DFT-r2SCAN gives monoclinic BaAg₂SnS₂Se₂ (C2) a calculated smallest direct gap of 1.002 eV.
DD-r²SCANH gives triclinic ZnCdAl₂Cl₈ (P1) a calculated smallest direct gap of 5.850 eV.
DD-r²SCANH predicts that triclinic LiLa₂TaS₄O₂ (P1) has a calculated smallest direct gap of 3.037 eV.
DFT-HSE06 predicts that Ca4Zn3HgAs4 (P1) has a calculated smallest direct gap of 1.327 eV.
DFT-PBEsol gives B1 caesium fluoride (uniaxial strain ε = +1.6% along [001]) a calculated smallest direct gap of 5.609 eV.
DD-r²SCANH gives orthorhombic Ba₂SiS₄ (barium orthothiosilicate) (Ama2) a calculated smallest direct gap of 5.122 eV.
DFT-HSE06 predicts that orthorhombic Hf₂SiGeO₈ (C222) has a calculated smallest direct gap of 5.277 eV.
HSE06+D3 gives Si3H12GaN (R3m) a calculated smallest direct gap of 5.626 eV.
HISS+SOC predicts that trigonal AlGeP (P3m1) has a calculated smallest direct gap of 2.016 eV.
DFT-HSE06 gives tetragonal HfZrN₂O (I4mm) a calculated smallest direct gap of 3.204 eV.
DFT-r2SCAN gives Ca2SeTe (P4/mmm) a calculated smallest direct gap of 2.153 eV.
DFT-HSE06 predicts that monoclinic SrYScTe₄ (P2/m) (+2.4% (001) biaxial strain) has a calculated smallest direct gap of 1.415 eV, an energy relative to the unstrained cell of 8.464 meV/atom and a mean in-plane stress, positive in tension of 1.530 GPa.
RS-DDH gives tetragonal AlBAs₂ (P-4m2) a calculated smallest direct gap of 1.176 eV.
MN12-SX predicts that orthorhombic Mg₂CdO₃ (Immm) has a calculated smallest direct gap of 4.483 eV.
HISS predicts that tetragonal K₂SbO₃F (I4mm) has a calculated smallest direct gap of 4.322 eV.
DFT-HSE06 predicts that rhombohedral CsGeBr3 (R3m) has a calculated smallest direct gap of 2.129 eV.